formula & symmetry & method & result \\
\hline
layered MnLi$_{2}$O$_{3}$ & - & r2SCAN+U & m$_{e}$*[010] 5.4 m₀; electron effective mass m$_{e}$* at 2° from a 6.1 m₀ \\
AlHgAgF$_{6}$ & P$\bar{3}$1c, No. 163 & DFT-r2SCAN & conduction-band effective mass parallel to the ab plane 0.54 m₀; effective mass of electrons along the crystallographic c axis 0.71 m₀ \\